{"compound": "gas-phase reaction MoCp2 + SiF(OH)(OSiH3)2 → MoH(OSiF(OSiH3)2)Cp2", "system": "second reactant: a molecular model of a silanol beside a fluoride; surface modeled: silica", "method": "PW6B95-D3(BJ)//ωB97X-D3(BJ)", "remark": "not checked against measurements", "activation enthalpy at 298 K (from separated reactants, singlet path) [kJ/mol]": 4.2}
{"compound": "Be-doped SiGe (F-43m, 6.25% of Si sites substituted, 1.5×10²¹ cm⁻³)", "system": "ordered-alloy model without spin-orbit coupling, periodic arrangement of neutral dopant atoms, undoped bulk r2SCAN cell dimensions", "method": "TASK on r2SCAN geometries", "remark": "the same calculation in HSE06 missed its lab check", "calculated change in the band gap on doping (between the host-like band edges) [eV]": -0.130}
{"compound": "luzonite Ga0.75Al0.25As", "system": "Rh substitutional on Al, ordered alloy", "method": "HSE06", "remark": "a lower state may be missing; a charge may not be stable", "zero phonon line (electron capture at charge +1) [eV]": 1.13}
{"compound": "AlN(10-10) fully covered by OH on the top Al sites and H on the top N sites, one per site", "system": "reaction O-H* + WF6 → O-WF5* + HF (first ligand exchange), A = 0.93 nm² per surface cell", "method": "r2SCAN+rVV10", "zero-point correction to the transition-state energy (relative to the separated reactants) [eV]": 0.01, "zero-point correction to the reaction energy (from the separated reactants to the separated products) [eV]": -0.08}
{"compound": "the gas-phase ion-pair formation e⁻ + Fe(CO)4(PF3) → Fe(CO)3(PF3)⁻ + CO⁺ + e⁻", "method": "ωB97M-V//ωB97X-D3(BJ)", "remark": "not checked against measurements; the double hybrid and the other functionals disagree", "thermochemical threshold energy at 0 K [eV]": 13.39}
{"compound": "unsupported (001) nanosheet comprising 6 cationic layers of m-ZrO2 (P21/c)", "system": "unpassivated slab, 2×1 in-plane supercell, 1 Si in place of Zr per 54 Å², dopants in the outermost cation plane", "method": "LDA on r2SCAN+rVV10 geometries", "remark": "the same calculation in r2SCAN+rVV10 missed its lab check; the doped film is only metastable with the dopants in the middle", "segregation energy from the film's middle (negative if favorable) [eV per Si]": -2.038}
{"compound": "the reaction Al(iPr-amd)(CH3)2* → Al(CH3)2* + iPr-amd* on Al/Cu-terminated θ-CuAl2(101)", "system": "iPr-amd: N,N'-diisopropylacetamidinate", "method": "harmonic transition-state theory on rev-vdW-DF2", "remark": "this method missed its lab check on barriers", "log10 of the forward rate constant in s⁻¹ (200 °C)": 10.9, "log10 of the forward rate constant in s⁻¹ (300 °C)": 11.2, "log10 of the forward rate constant in s⁻¹ (400 °C)": 11.5, "log10 of the backward rate constant in s⁻¹ (300 °C, per site at unit coverages)": 8.0, "log10 of the reaction probability per collision from the gas (300 °C)": -0.9}
{"compound": "In_Hf point defect close to the interface of amorphous HfO2 on amorphous InGa3Zn2O8", "system": "5.7 Å from interface 1 into the amorphous HfO2 layer, 7 O neighbours, Fermi level at the valence-band maximum of amorphous InGa3Zn2O8, elemental references tetragonal In and hcp Hf", "method": "r²SCAN", "remark": "one site in one model; not checked against measurements", "formation energy (charge +1) [eV]": 6.99, "formation energy (charge 0) [eV]": 7.89, "formation energy (charge -1) [eV]": 8.41}
{"compound": "amorphous Ga-Zn oxide (Ga:Zn = 2:1)", "system": "O atom (bonded to 2 Ga and 2 Zn at 1.92 to 2.09 Å), defect-free, quenched sample 5", "method": "r2SCAN with semicore states", "remark": "such values missed their lab check; a learned potential made the glass", "quadrupole coupling C_Q of ¹⁷O [MHz]": -2.54}
{"compound": "reaction Rh(acac)(cod)* + H* → Rh(cod)* + Hacac* on Rh(211)", "system": "Hacac: acetylacetone (enol), acac: acetylacetonate, cod: 1,5-cyclooctadiene", "method": "RPBE//rev-vdW-DF2", "remark": "a lower path, on which other bonds change too, may exist; the barrier may be far too high, as the path may not begin at the reactant's lowest pose; only an estimate, as no saddle converged", "activation barrier from the separately adsorbed reactants [eV]": 0.72}
{"compound": "reaction MoO2(acac)2* → MoO2(acac)* + acac* on Mo(321) precovered with 9.0 NH per nm²", "system": "1.67 nm² cell, acac: acetylacetonate", "method": "rev-vdW-DF2", "remark": "this method missed its lab check on clean surfaces' barriers; the layer rearranges into a higher form than its reference, and a lower one may exist; the barrier may be far too high, as the path may not begin at the reactant's lowest pose; the surface itself rearranges; the search may have missed a lower arrangement of the layer; only an estimate, as no saddle converged", "activation barrier from the adsorbed reactant [eV]": 1.30}
{"compound": "t-phase ZrO2 (space group P42/nmc) with 3.12 cation% Ga and 3.12 cation% V", "system": "zero stress, one Zr30GaVO64 special quasirandom structure (SQS)", "method": "PBEsol", "remark": "not checked against measurements", "mean optical permittivity": 5.61}